First-principles data

MACE-MPA-0 (machine-learned potential) gives the (101) facet of La5Ag4Cu [P4/mmm] (slab thickness = 10.8 Å) a surface energy of 0.83 J/m2.
PET-MAD-S 1.6 (machine-learned potential) gives niobium-site aluminum in A15 Nb3Pt [Pm-3n] (1 out of 24) a substitution energy of -0.52 eV.